DFT results

According to r²SCAN+U, the (210) surface of Ni2GeO4 (space group Fd-3m) has a surface energy of 1.81 J/m².
At the r²SCAN+rVV10 with the gap of HSE06, with independent particles level, MgBe7Te8 (magnesium beryllium telluride) (space group No. 36) shows a highest principal long-wave refractive index of 2.59 and an energy of the single oscillator that stands for its dispersion of 6.1 eV.